Calculated properties

SrTe(100)/GeS(001) heterointerface
functional: r2SCAN+rVV10 with HSE06 band edges
valence band lineup (SrTe measured from GeS): 0.103 eV
conduction band lineup (SrTe measured from GeS): 0.613 eV

MnF<sub>2</sub>(110)/CdTe(100) heterointerface, lattice match 2
functional: r2SCAN+rVV10 with HSE06 band edges
valence band lineup (MnF<sub>2</sub> measured from CdTe): -2.12 eV
conduction band lineup (MnF<sub>2</sub> measured from CdTe): 1.41 eV

Xe(100)/CuPN<sub>2</sub>(101) heterointerface
functional: r2SCAN+rVV10 with HSE06 band edges
valence band lineup (Xe measured from CuPN<sub>2</sub>): -2.66 eV
conduction band lineup (Xe measured from CuPN<sub>2</sub>): 1.02 eV

P42/nmc HfO2(100) on I-42d CuAlS2(110)
functional: r2SCAN+rVV10 with HSE06 band edges
valence band lineup (HfO<sub>2</sub> measured from CuAlS<sub>2</sub>): -3.18 eV
conduction band lineup (HfO<sub>2</sub> measured from CuAlS<sub>2</sub>): -0.00975 eV

P4/ncc Sr3SiO5(110) on Cmc21 Si2N2O(110)
functional: r2SCAN+rVV10 with HSE06 band edges
valence band lineup (Sr<sub>3</sub>SiO<sub>5</sub> measured from Si<sub>2</sub>N<sub>2</sub>O): 1.18 eV
conduction band lineup (Sr<sub>3</sub>SiO<sub>5</sub> measured from Si<sub>2</sub>N<sub>2</sub>O): 0.145 eV

Pn-3m Ag2O(110) on Pm-3m CsPbBr3(110)
functional: r2SCAN+rVV10 with HSE06 band edges
valence band lineup (Ag<sub>2</sub>O measured from CsPbBr<sub>3</sub>): -0.663 eV
conduction band lineup (Ag<sub>2</sub>O measured from CsPbBr<sub>3</sub>): -0.655 eV

PbS(100)/SrBr<sub>2</sub>(001) heterointerface
functional: r2SCAN+rVV10 with HSE06 band edges
valence band lineup (PbS measured from SrBr<sub>2</sub>): 2.57 eV
conduction band lineup (PbS measured from SrBr<sub>2</sub>): -2.49 eV

SnO<sub>2</sub>(100)/Na<sub>2</sub>O(111) heterointerface
functional: r2SCAN+rVV10 with HSE06 band edges
valence band lineup (SnO<sub>2</sub> measured from Na<sub>2</sub>O): -2.27 eV
conduction band lineup (SnO<sub>2</sub> measured from Na<sub>2</sub>O): -3.01 eV

TlInS<sub>2</sub>(0001)/hexagonal BN(0001) heterointerface
functional: r2SCAN+rVV10 with HSE06 band edges
valence band lineup (TlInS<sub>2</sub> measured from BN): 2.56 eV
conduction band lineup (TlInS<sub>2</sub> measured from BN): -2.18 eV

CaNb<sub>2</sub>O<sub>4</sub>(010)/MnPS<sub>3</sub>(001) heterointerface
functional: r2SCAN+rVV10 with HSE06 band edges
valence band lineup (CaNb<sub>2</sub>O<sub>4</sub> measured from MnPS<sub>3</sub>): 2.00 eV
conduction band lineup (CaNb<sub>2</sub>O<sub>4</sub> measured from MnPS<sub>3</sub>): 1.11 eV

BaSnO<sub>3</sub>(110)/BaCu<sub>4</sub>S<sub>3</sub>(011) heterointerface
functional: r2SCAN+rVV10 with HSE06 band edges
valence band lineup (BaSnO<sub>3</sub> measured from BaCu<sub>4</sub>S<sub>3</sub>): -2.60 eV
conduction band lineup (BaSnO<sub>3</sub> measured from BaCu<sub>4</sub>S<sub>3</sub>): -0.886 eV

P42/mnm MgTa2O6(101) on P3221 SiO2(10-10)
functional: r2SCAN+rVV10 with HSE06 band edges
valence band lineup (MgTa<sub>2</sub>O<sub>6</sub> measured from SiO<sub>2</sub>): 1.12 eV
conduction band lineup (MgTa<sub>2</sub>O<sub>6</sub> measured from SiO<sub>2</sub>): -2.30 eV

BaS(100)/tetragonal BaTiO<sub>3</sub>(100) heterointerface
functional: r2SCAN+rVV10 with HSE06 band edges
valence band lineup (BaS measured from BaTiO<sub>3</sub>): 1.49 eV
conduction band lineup (BaS measured from BaTiO<sub>3</sub>): 1.27 eV

K<sub>2</sub>HgO<sub>2</sub>(001)/Ta<sub>2</sub>O<sub>5</sub>(110) heterointerface, lattice match 2
functional: r2SCAN+rVV10 with HSE06 band edges
valence band lineup (K<sub>2</sub>HgO<sub>2</sub> measured from Ta<sub>2</sub>O<sub>5</sub>): 0.290 eV
conduction band lineup (K<sub>2</sub>HgO<sub>2</sub> measured from Ta<sub>2</sub>O<sub>5</sub>): -1.11 eV

F-43m LiZnP(110) on I-42d CuInSe2(110)
functional: r2SCAN+rVV10 with HSE06 band edges
valence band lineup (LiZnP measured from CuInSe<sub>2</sub>): 0.235 eV
conduction band lineup (LiZnP measured from CuInSe<sub>2</sub>): 1.35 eV

R-3c Al2O3(0001) on F-43m AlAs(111)A
functional: r2SCAN+rVV10 with HSE06 band edges
valence band lineup (Al<sub>2</sub>O<sub>3</sub> measured from AlAs): -3.50 eV
conduction band lineup (Al<sub>2</sub>O<sub>3</sub> measured from AlAs): 2.72 eV

MgTi<sub>2</sub>O<sub>5</sub>(110)/InGaN<sub>2</sub>(010) [wurtzite (10-10)] heterointerface
functional: r2SCAN+rVV10 with HSE06 band edges
valence band lineup (MgTi<sub>2</sub>O<sub>5</sub> measured from InGaN<sub>2</sub>): -1.93 eV
conduction band lineup (MgTi<sub>2</sub>O<sub>5</sub> measured from InGaN<sub>2</sub>): 0.927 eV

In<sub>6</sub>WO<sub>12</sub>(0001)/MoSe<sub>2</sub>(0001) heterointerface
functional: r2SCAN+rVV10 with HSE06 band edges
valence band lineup (In<sub>6</sub>WO<sub>12</sub> measured from MoSe<sub>2</sub>): -2.09 eV
conduction band lineup (In<sub>6</sub>WO<sub>12</sub> measured from MoSe<sub>2</sub>): 0.234 eV

CdTe(110)/SrNb<sub>2</sub>O<sub>6</sub>(010) heterointerface
functional: r2SCAN+rVV10 with HSE06 band edges
valence band lineup (CdTe measured from SrNb<sub>2</sub>O<sub>6</sub>): 2.89 eV
conduction band lineup (CdTe measured from SrNb<sub>2</sub>O<sub>6</sub>): -0.329 eV

F-43m BeTe(110) on I4/mmm Ba2SnO4(001), fit 2
functional: r2SCAN+rVV10 with HSE06 band edges
valence band lineup (BeTe measured from Ba<sub>2</sub>SnO<sub>4</sub>): -0.421 eV
conduction band lineup (BeTe measured from Ba<sub>2</sub>SnO<sub>4</sub>): -2.46 eV

CuScO<sub>2</sub>(11-20)/BaSb<sub>2</sub>O<sub>6</sub>(10-12) heterointerface
functional: r2SCAN+rVV10 with HSE06 band edges
valence band lineup (CuScO<sub>2</sub> measured from BaSb<sub>2</sub>O<sub>6</sub>): 3.20 eV
conduction band lineup (CuScO<sub>2</sub> measured from BaSb<sub>2</sub>O<sub>6</sub>): 1.99 eV

GaAs(110)/Sr<sub>2</sub>Ta<sub>2</sub>O<sub>7</sub>(010) heterointerface, lattice match 2
functional: r2SCAN+rVV10 with HSE06 band edges
valence band lineup (GaAs measured from Sr<sub>2</sub>Ta<sub>2</sub>O<sub>7</sub>): 2.11 eV
conduction band lineup (GaAs measured from Sr<sub>2</sub>Ta<sub>2</sub>O<sub>7</sub>): -0.939 eV

LaScO<sub>3</sub>(111)/BaCu<sub>2</sub>S<sub>2</sub>(001) heterointerface
functional: r2SCAN+rVV10 with HSE06 band edges
valence band lineup (LaScO<sub>3</sub> measured from BaCu<sub>2</sub>S<sub>2</sub>): -2.12 eV
conduction band lineup (LaScO<sub>3</sub> measured from BaCu<sub>2</sub>S<sub>2</sub>): 1.68 eV

Cu<sub>2</sub>CdGeSe<sub>4</sub>(001)/BaSnO<sub>3</sub>(100) heterointerface
functional: r2SCAN+rVV10 with HSE06 band edges
valence band lineup (Cu<sub>2</sub>CdGeSe<sub>4</sub> measured from BaSnO<sub>3</sub>): 1.24 eV
conduction band lineup (Cu<sub>2</sub>CdGeSe<sub>4</sub> measured from BaSnO<sub>3</sub>): -0.519 eV